Task: estimate the r2SCAN+DMFT at 600 K with no U on the anions result for orthorhombic MgV2O5 (No. 63).
Answer: photon energy at which an insulator's DMFT absorption coefficient reaches 5 μm⁻¹ 1.9 eV, DMFT-calculated solar absorptivity at a film thickness of 200 nm 36 %, α_DMFT(λ = 633 nm) 6.3 per μm and reflectivity at 633 nm (DMFT) 14 %

Q: What does r2SCAN meta-GGA give for hexagonal Ti5Sn3 (No. 193)?
A: The calculated density is 6.51 g/cm3, the decomposition energy (negative if stable) is -1 meV atom⁻¹, the cohesive energy of the solid is 4.54 eV/atom and the Fermi-level density of states is 0.67 per eV per atom.

Q: What does r2SCAN meta-GGA give for tetragonal Ag2BeGeO4 (No. 82)?
A: The enthalpy of formation is -1.5 eV/atom.

Task: estimate the rev-vdW-DF2 result for monoclinic BiTeS4 (No. 10).
Answer: enthalpy of formation 0.0 eV/atom